{"formula": "ordered Hf0.25Ti0.75O2", "sg": "P-1", "case": "oxygen monovacancy, Wyckoff site 2i, x = 0.42, y = 0.63, z = 0.65", "xc": "DD-RSH-CAM", "remark": "further charges may be stable", "double donor level (2+/+) above Ev [eV]": 3.56, "double donor level (2+/+) below Ec [eV]": 1.30}
{"formula": "NpAl2", "sg": "Fd-3m", "case": "(100) surface, ending in 2 Al over Np", "xc": "r2SCAN", "electron work function [eV]": 4.10}
{"formula": "NaSmSe2", "sg": "R-3m", "case": "Mg on Sm's site", "xc": "r²SCAN+rVV10 with HSE06 band edges", "full width at half maximum of the emission band at 300 K for electron capture at charge 0 [eV]": 0.40}
{"formula": "BaMg2Pt (100) surface", "sg": "Cmcm", "case": "BaMg2Pt-terminated, with BaMg2Pt beneath", "xc": "r2SCAN", "outward relaxation of surface Mg atoms relative to the slab center [Å]": -0.03, "outward relaxation of surface Pt atoms relative to the slab center [Å]": -0.30, "outward relaxation of surface Ba atoms relative to the slab center [Å]": -0.01}
{"formula": "ScRh2Al", "sg": "Fm-3m", "case": "(110) surface, ending in ScRh2Al over ScRh2Al", "xc": "r2SCAN", "E_surf [J/m2]": 1.98}
{"formula": "ordered CdTe0.75Se0.25", "sg": "Pmm2", "case": "hydrogen interstitial", "xc": "HSE06", "transition level (+/-) above Ev [eV]": 1.28, "transition level (+/-) below Ec [eV]": 0.12}
{"formula": "Sr3CoRuO6 (001) surface", "sg": "C2/c", "case": "Sr-terminated, with O beneath and, on the other side, O-terminated, with SrCo, pattern: 1 of 2 that end so beneath", "xc": "r²SCAN+U", "average surface energy of the two slab faces [J/m2]": 1.20, "energy of occupied surface states above the valence band maximum [eV]": 0.20, "mean direction-averaged surface stress (tensile positive) [N/m]": -0.3}
{"formula": "BaYCuTe3", "sg": "Cmcm", "case": "substitutional potassium impurity at the barium site, at the allowed chemical potentials that minimize its formation energy", "xc": "r²SCAN+rVV10 with HSE06 band edges", "defect formation enthalpy with the Fermi energy at midgap [eV]": -0.21}
{"formula": "molybdenum diphosphide (100) surface", "sg": "Cmc2_1", "case": "MoP2-terminated, with MoP2 beneath", "xc": "r2SCAN", "isotropic surface stress f (tensile positive) [N/m]": 1.0}
{"formula": "NdPt", "sg": "Pnma", "case": "(210) surface, ending in Pt over Nd", "xc": "r2SCAN", "E_surf [J/m2]": 1.02}
{"formula": "Ti4C3O", "sg": "Cmmm", "case": "neutral carbon monovacancy, 4e (0.25, 0.25, 0), C-rich environment", "xc": "r2SCAN", "formation energy of the unrelaxed defect [eV]": 1.70, "change in net magnetisation [Bohr magnetons]": 0.0}
{"formula": "Ti3P-type Ta3Ge (100) surface", "case": "Ta-terminated, with Ge and Ta beneath", "xc": "r2SCAN", "isotropic surface stress f (tensile positive) [N/m]": 1.5}